First-principles data

OH-covered amorphous HfO<sub>2</sub> (6.7 nm⁻²) whose OH was then replaced by F at 3.3 nm⁻², recoil ejection of HfF2 from the surface, kick along the outward normal to the group HfF2 as a whole with ligands that it shared with its neighbours, which has 4 Hf-O and 1 F-Hf bonds to the surface and whose Hf lies 1.91 Å below the highest atom, 1.19 nm² cell at 0 K, one trajectory after a recoil of 13.9 eV, the departing fragment being the kicked atoms with any ligands that hung on them, less any that have broken away by r²SCAN molecular dynamics (remark: may be off, as the trajectory didn't conserve energy well; a learned potential made the glass) -> E<sub>⊥</sub> of the departing fragment at 14.8 fs 12.21 eV, E<sub>⊥</sub> of the departing fragment at 31.3 fs 9.13 eV, E<sub>⊥</sub> of the departing fragment at 50.8 fs 6.06 eV, E<sub>⊥</sub> of the departing fragment at 74.8 fs 3.38 eV, E<sub>⊥</sub> of the departing fragment at 110.8 fs 1.32 eV, E<sub>⊥</sub> of the departing fragment at 175.3 fs 0.49 eV